Within HSE06, indium-site nickel (NiIn) in InAlP2 (space group P-4m2, no. 115) (μi = μi(pure element) for every species) (remark: a hybrid suits this metal reservoir poorly; not checked against measurements) is found to have a defect formation energy with EF halfway between the VBM and CBM of 0.80 eV, an equilibrium charge state for a mid-gap Fermi level of -1 e, a formation energy (charge 0, Fermi level at VBM) of 1.56 eV, a formation energy (charge -1, Fermi level at VBM) of 1.94 eV and a formation energy (charge -2, Fermi level at VBM) of 3.84 eV.
Strontium-site cadmium (CdSr) in cubic SrTiO3 (μi = μi(pure element) for every species) was studied in rev-vdW-DF2 with HSE06 band edges (remark: not checked against measurements), where its defect formation energy with EF halfway between the VBM and CBM equals 5.26 eV and its equilibrium charge state for a mid-gap Fermi level equals 0.00 e.
Arsenic-site calcium (CaAs) in As2Se3 (space group C2/m, no. 12) (4i lattice site bonded to 6 Se, mean bond length 2.68 Å, formation energies referenced to the elements in their standard phases) was studied in r2SCAN+rVV10 with HSE06 band edges (remark: not checked against measurements), where its defect formation energy with EF halfway between the VBM and CBM equals -3.83 eV and its equilibrium charge state for a mid-gap Fermi level equals -1 e.
Within r2SCAN+rVV10 with HSE06 band edges, Nb on Bi's site in rhombohedral Bi2Se3 (space group R-3m) (with the pure elements as reservoirs) (remark: not checked against measurements) is found to have a defect formation energy with EF halfway between the VBM and CBM of -0.98 eV and an equilibrium charge state for a mid-gap Fermi level of 2 e.